compound  space group  case  method  remark  result
AsTa  I41md, no. 109  freestanding (001) thin film (t = 4.1 nm), thickness 28 atomic layers, Ta-terminated upper face and a different lower face, T = 300 K, current flow along the less resistive in-plane <100> axis, decomposed by projection onto atom-centered spheres  r2SCAN meta-GGA  the relaxation wasn't fully converged; magnetic here, unlike the bulk, perhaps spuriously; its moments are unsure  share of the ballistic conductance (layer 1 from the top, Ta) 18.6 %; share of the ballistic conductance (layer 2 from the top, As) 2.0 %; share of the ballistic conductance (layer 3 from the top, Ta) 11.1 %; share of the ballistic conductance (layer 4 from the top, As) 1.2 %; share of the ballistic conductance (layer 5 from the top, Ta) 8.2 %; share of the ballistic conductance (layer 6 from the top, As) 0.8 %
WSi2  I4/mmm  free-standing 2.95 nm thick (110) film, 13 atomic layers, 300 K, current along [1-1-1], by projection on atomic spheres  r2SCAN meta-GGA  -  share of the ballistic conductance (layer 7 from the top, W/Si) 3.0 %